* ZrSnS4 (space group P2/m), Se atom occupying a S lattice site (next to 2 Sn and 1 Zr), 1 out of 16: DFT-LDA (remark: doubtful: it includes the strain energy of another functional's geometry) substitution energy E_sub 0.40 eV